Ge on Si's site near the interface of pseudomorphic Si0.75Ge0.25 on Si(001) (Si side of interface 1, 2.0 Å in, site bound to 4 Si) was studied in HISS (remark: one site in one model; shallow levels aren't counted), where its stable charge state q for E$_F$ anywhere in the Si$_{0.75}$Ge$_{0.25}$ band gap equals 0.00 e.

a single W adatom on two layers of pseudomorphic Rh on Ir(111) was studied in transition-state theory on RPBE with PBEsol's prefactor (remark: not checked against measurements; the added element's arrangement is assumed), where its jump rate per path along the easiest diffusion direction at 25 °C equals 10000 s⁻¹, its jump rate per path along the easiest diffusion direction at 100 °C equals 520000 s⁻¹, its jump rate per path along the easiest diffusion direction at 250 °C equals 4.4e+07 s⁻¹ and its jump rate per path along the easiest diffusion direction at 400 °C equals 5.2e+08 s⁻¹.

a bilayer of GaSe-type GaInTe2 (Te-Ga-In-Te from the bottom) in AbbA CbbC stacking (sites lettered from the bottom, anions in capitals) was studied in HSE06-D3(BJ) on r2SCAN+rVV10 geometries (remark: not checked against measurements; sensitive to the layer spacing, which this method didn't relax), where its energy relative to AbbA BaaB stacking equals -11.44 meV per unit cell.

Within DD-PBE0 on HSE06 geometries, Bi on Si's site in beta-Si3N4 (P63/m) (charge 0, spin 1/2, about Cs symmetry, nucleus: Si with 4 N at 1.71 to 1.73 Å, 4.22 Å from the atom with the most spin, mean of 2 alike) (remark: this charge is never the stable one; the isotropic part lacks core polarization) is found to have an isotropic hyperfine constant a(²⁹Si) of -6.18 MHz and a ²⁹Si anisotropic hyperfine parameter b (with A∥ = a + 2b) of -0.45 MHz.

Within r2SCAN + transition-state theory, hydrogen interstitial in low-density a-InGaZnO$_4$ with a density of 5.24 g cm⁻³ (168-atom model no. 5) (remark: a learned potential made the glass; the activation energy is too high, to judge by measurements) is found to have a log D (base 10, D in cm²/s) at 100 °C with E$_F$ pinned at the CBM and trapping in the -1 charge state of -14.7, a log D (base 10, D in cm²/s) at 200 °C with E$_F$ pinned at the CBM and trapping in the -1 charge state of -11.9, a log D (base 10, D in cm²/s) at 300 °C with E$_F$ pinned at the CBM and trapping in the -1 charge state of -10.2 and a log D (base 10, D in cm²/s) at 400 °C with E$_F$ pinned at the CBM and trapping in the -1 charge state of -9.0.

Within r²SCAN, a Zn atom (with a share of the trapped electrons; neighbours O at 2.01, 2.08 and 2.25 Å; nearest metal Zn at 2.52 Å; 2.78 Å from the defect) at interstitial H (charge -1; as a hydroxyl; nearest metals Zn at 2.5 Å, Zn at 2.5 Å, Zn at 2.8 Å, Zn at 2.9 Å and Ga at 3.0 Å) in amorphous Ga-Zn-O with Ga:Zn = 1:5 (remark: not checked against measurements; a learned potential made the glass; metals trap two of the electrons, and in HSE06 such forms are almost never as stable as charge +1; includes a lasting rearrangement of the glass; without the cell's charged background, about 0.2 eV higher per unit of positive charge; with the core hole its sign may differ) is found to have a Zn 1s binding energy shift without final-state effects, relative to the Zn average in the defect-free film of 1.15 eV and an initial-state chemical shift of the Zn 1s XPS binding energy from the same atom's defect-free value of 1.32 eV.

the dissociation step *RhCl(CO)$_2$ → *RhCl(CO) + *CO on O/Rh(211) with 7.5 O atoms per nm² already on the surface (supercell area of 1.07 nm²) was studied in harmonic transition-state theory on RPBE//rev-vdW-DF2 (remark: the layer rearranges into a higher form than its reference, and a lower one may exist; the barrier may be too high, as the path starts above the reactants' lowest state; may be too fast, as any rise to the separated fragments isn't counted), where its 200 °C forward rate constant, log10(k/s⁻¹) equals 7.6, its 300 °C forward rate constant, log10(k/s⁻¹) equals 8.6 and its 400 °C forward rate constant, log10(k/s⁻¹) equals 9.3.

Within TASK, a Si monovacancy in the vicinity of the Si$_{0.75}$Ge$_{0.25}$(110)/SiO$_2$ interface with Si$_{0.75}$Ge$_{0.25}$ biaxially strained to the Si lattice parameter (Si$_{0.75}$Ge$_{0.25}$ side of interface 1, d = 2.9 Å, NN = 2 Ge + 2 Si) (remark: one site in one model; a metastable level in HSE06; the carrier is trapped on other atoms nearby; the same calculation in HSE06 missed its lab check) is found to have an ε(-1/-2) − E$_{VBM}$, Si$_{0.75}$Ge$_{0.25}$ of 0.47 eV.

Within HISS, amorphous indium gallium zinc oxide (In:Ga:Zn = 4:1:1 in atomic ratio) with interstitial oxygen (site hosting a peroxo group at defect charge 0, one O bound to two In (2.15, 2.37 Å) and the other to three In (2.15, 2.28, 2.38 Å)) (remark: a learned potential made the glass; not checked against measurements, and a related check on crystals missed; one site in one model; includes a lasting rearrangement of the glass) is found to have a transition level (0/2-) below E$_c$ of 1.23 eV and a transition level (0/2-) above E$_v$ of 1.86 eV.

An O atom (bonded to 1 In and 2 Ga; 3.48 Å from the defect) at interstitial H (charge -1; as a hydroxyl; nearest metals Ga at 2.4 Å, Ga at 2.4 Å, Ga at 2.5 Å, Ga at 2.7 Å and In at 2.9 Å) in amorphous In-Ga-O with In:Ga = 1:2 was studied in r²SCAN (remark: such values missed their lab check; a learned potential made the glass; metals trap two of the electrons, and in HSE06 such forms are almost never as stable as charge +1; includes a lasting rearrangement of the glass), where its NQCC C_Q for ¹⁷O equals 4.68 MHz and its electric field gradient asymmetry parameter equals 0.66.

Within HSE06-D3(BJ)//r2SCAN+rVV10, the etch step *HfF + HF(g) → *HfF-F + H (on 1 O), where F is shared with Hf (HF splitting its H-F bond; once the site has reacted with 1 HF) on bare ($\bar{1}$11) surface of monoclinic HfO$_2$ (1.31 nm² supercell) (remark: not checked against measurements) is found to have an adsorption energy before reaction (negative if bound) of -1.13 eV and a reaction energy from the separated reactants to the product of -1.33 eV.

the gas-phase ligand exchange Sc(Me-amd)Cp2 + Si2H6 → ScHCp2 + CH3NC(CH3)N(CH3)SiH2SiH3 (Me-amd: N,N'-dimethylacetamidinate) was studied in ωB97X-D3(BJ), where its Sc–N bond distance (reacting bond, first reactant) equals 2.18 Å, its Sc-N Mayer BO (reacting bond, reactant 1) equals 1.16, its Hirshfeld stockholder charge of the first reactant's scandium atom equals 0.42 e, its length of the reacting Si–H bond in the second reactant equals 1.49 Å, its Mayer bond order of the second reactant's reacting silicon–hydrogen bond equals 0.95 and its Hirshfeld charge of the reacting Si atom in the second reactant equals 0.2 e.

O on P's site next to O on P's site in zinc-blende GaP (F-43m) (charge -2, C1 symmetry, atom: the defect's O with the shorter distance to its nearest Ga, with 3 Ga as neighbours) was studied in r²SCAN (remark: the cell may be too small), where its on-site IFC along the stiffest principal axis (rest of the lattice fixed) equals 19.6 eV/Å², its on-site force constant along the intermediate principal axis (all other atoms fixed) equals 9.46 eV/Å² and its on-site force constant along the softest direction (all other atoms fixed) equals 3.09 eV/Å².

Within r2SCAN+rVV10//rev-vdW-DF2, the bond-breaking step CCO* → C2* + O* on oxygen-precovered molybdenum (321), 18.9 O nm⁻² (supercell area of 1.11 nm²) (remark: the same calculation in rev-vdW-DF2 missed its lab check on clean surfaces' barriers; the layer has a lower arrangement that the search missed; the barrier may be too high, as the path starts above the reactants' lowest state; the surface itself rearranges; counts from the reactant's rearranged layer; the top may be too high, as its layer is in a higher form than the reactant's; may include a further rebuilding of the surface) is found to have a ΔΔE_TS (covered − clean, each vs. gas phase) of 6.51 eV.

Within r²SCAN, N diffusion along the coincidence interface of Cu(111) with Ta-terminated trigonal Ta2N(0001) (13:9 coincidence cell, rotation angle 13.9°, Ta$_2$N strained by -1.2% and -1.2%) (remark: this method missed its lab check; an idealized interface; some host atoms leave their sites in the lowest form) is found to have a segregation energy, E$_{seg}$, with respect to the most stable bulk site in Cu (negative for attraction) of -2.63 eV.

Within r2SCAN-D4//ωB97X-D3(BJ), the reactant complex (RC) for the ligand-exchange reaction WH$_2$(O)Cl$_2$ + BH$_3$ → WH$_3$(O)Cl + BH$_2$Cl in the gas phase (spin multiplicity 1) (remark: not checked against measurements) is found to have a 298 K enthalpy referenced to the isolated reactants of -104.8 kJ mol⁻¹.

Within rev-vdW-DF2, SiH$_3$N(C(CH$_3$)(NCH(CH$_3$)$_2$))(CH(CH$_3$)$_2$)/Cu(111) (remark: a lower, chelated state may have been missed) is found to have a length of the longest Si-H bond within the adsorbed species of 1.65 Å.

Within PBEsol, a lone Ti adatom on stepped Pd(111) at the B step (triangular microfacet) (remark: the same calculation in r2SCAN+rVV10 missed its lab check on metal adatoms; the program warned about an electronic state; one such structure, met by chance) is found to have an adsorption energy from the isolated gas-phase atom, surface-incorporated or rearranged configuration of -8.196 eV.

Within r²SCAN, germanium at the coincidence-lattice interface of rhodium (111) with the (0001) face of β-phase Si$_3$N$_4$ (solute on an Rh site 3.3 Å from the interface, one per 1.56 nm², 25:3 cell match, 30° rotation, Si$_3$N$_4$ strain 2% and 2%) (remark: not checked against measurements; an idealized interface, with no sites tried inside the Si3N4) is found to have a segregation energy from substitutional solution in bulk rhodium (negative when the solute is bound) of -0.34 eV.

Within r²SCAN, cleavage through a sheet of interstitial H in the (110) plane of InP (F$\bar{4}$3m) (H at 2.03 atoms per nm² = 1 per 2 primitive cells of the plane, no net charge, fracture between atomic planes spaced 2.09 Å, In+P-terminated on both sides) is found to have a maximum local magnetic moment at a rigid opening of 2.2 Å of 0.16 μB and a maximum local magnetic moment at large rigid separation of 0.11 μB.

Within HSE06 on r2SCAN geometries, an O atom (bonded to 2 In and 2 Zn; 3.33 Å from the defect) at an O vacancy holding one H (charge -1; as H on metal; the missing O was bonded to 2 In and 2 Zn; nearest metals Zn at 1.8 Å, Zn at 1.9 Å, In at 2.4 Å, In at 3.1 Å and Zn at 3.5 Å) in non-crystalline In–Ga–Zn oxide with [In]:[Ga]:[Zn] = 2:1:3 (remark: such values missed their lab check; a learned potential made the glass; the structure isn't a minimum in HSE06; it may ionize in a larger cell; metals trap two of the electrons, and in HSE06 such forms are almost never as stable as charge +1) is found to have a NQCC C_Q for ¹⁷O of 3.76 MHz.

An O atom (neighbours Zn at 1.96 Å (which has 4 O), Zn at 1.96 Å (4 O), Zn at 1.98 Å (4 O), In at 2.14 Å (6 O); 2.92 Å from the defect) at an O vacancy holding one H (charge -1; as H on metal; the missing O was bonded to 2 In and 2 Zn; nearest metals Zn at 1.7 Å, Zn at 1.9 Å, In at 2.4 Å, Zn at 2.5 Å and Ga at 3.2 Å) in amorphous In-Ga-Zn oxide (In:Ga:Zn = 3:1:1) was studied in LAK on r2SCAN geometries (remark: such values missed their lab check; a learned potential made the glass; it may ionize in a larger cell; metals trap two of the electrons, and in HSE06 such forms are almost never as stable as charge +1; includes a lasting rearrangement of the glass), where its NQCC C_Q for ¹⁷O equals 2.85 MHz and its electric field gradient asymmetry parameter equals 0.18.

Randomly placed Mg atoms on Al sites in RhAl (Pm-3m) (6.1 per 100 lattice sites, or 12% of the Al sites) was studied in LDA on PBEsol geometries, where its DOS at E$_F$ equals 0.13 states/(eV atom).

Within B3LYP-D4/C-PCM with no outer waters, [Ce(C$_4$H$_4$O$_5$)(H$_2$O)$_6$]⁺ in aqueous solution (tricapped trigonal prismatic, doublet, ligand bound by 1 alcohol OH and 2 carboxyl O, protonated at coordinated alcohol O; ligand, in any protonation state: L-malate) is found to have a largest harmonic wavenumber of 3838 1/cm.